gaseous Cr(PF3)3 by ωB97M-V//PBE0-D3(BJ) (remark: a ground state's spin is unsure) => spin multiplicity of the lowest-energy spin state 5